compound	system	theory	remark	reactive adsorption energy from the gas (negative if exothermic) [eV]
Si(100)-(2×1) with one F on each dimer atom and adsorbed SiH<sub>3</sub>(NiPr<sub>2</sub>)	coverage 0.85 per nm², reacted: split into SiC6H16NF (with F from the surface, unbound) and H (on Si), 1 Si-H bond opened	RPBE-D3//r2SCAN+rVV10	not checked against measurements; other products may be lower	-1.07
adsorbed NF<sub>3</sub> on TMS-capped α-cristobalite SiO<sub>2</sub>(101), 2.4 O-TMS/nm² and 2.4 OH/nm²	coverage 0.61 per nm², reacted: split into CH3NF2 (with CH3 from the surface, unbound) and F (on Si), 1 F-N bond opened	r2SCAN+rVV10	not checked against measurements; one of several forms of this termination; other products may be lower	-3.70
SiH2(NHtBu)2 adsorbed on bare monoclinic HfO2(-111)	coverage 0.76 per nm², reacted: split into SiC4H12N (on Hf and O) and C4H10N (on Hf), 1 Si-N bond opened	RPBE-D3//r2SCAN+rVV10	not checked against measurements; other products may be lower	-2.18